With r2SCAN meta-GGA, we obtain for Mo on In's site next to interstitial H in bixbyite In2O3 (Ia-3) (on the In site with 6 O neighbours at a mean 2.19 Å, net spin 1 μB at charge +3 and 2 μB at charge +2) (remark: the pair isn't bound at some charges; from an extrapolated curve; such barriers missed their lab check, and real ones can be far lower) a classical capture barrier from the configuration-coordinate curves (electron capture at charge +3) of 0.08 eV and a Marcus capture barrier (electron capture at charge +3) of 0.09 eV.